Calculated properties

rhombohedral PbGe3Te4 [R3m] (at 2 GPa) was studied in PBEsol, where its strong-absorption onset (α = 10 μm⁻¹) equals 0.834 eV, its reflectivity at 589 nm equals 71.98 %, its refractive index at a wavelength of 589 nm equals 4.169, its extinction coefficient κ (λ = 589 nm) equals 5.726, its refractive index at a wavelength of 193 nm equals 1.153 and its extinction coefficient κ (λ = 193 nm) equals 1.881.